With r²SCAN, we obtain for Ni5PdAl2 in P4/mmm a shear modulus of 92 GPa and a Young's modulus of 238 GPa.
Calculations on AlBe₂AgTe₄(110) in No. 82 (slab: large) with the study of adsorption in HSE06+D4 (starting from r2SCAN+rVV10's structures) yield an adsorption energy of CO by HSE06+D4 of -0.97 eV.